the reaction N2O* → N2* + O* on Ru(0001) precovered with 2.0 CH2CHCHCH2 per nm², 1.02 nm² cell; rev-vdW-DF2 (remark: this method missed its lab check on clean surfaces' barriers); energy barrier for the surface reaction from the adsorbed initial state 0.16 eV; reverse E_a relative to isolated adsorbed products 2.84 eV; saddle-point energy with respect to the gaseous reactant -1.31 eV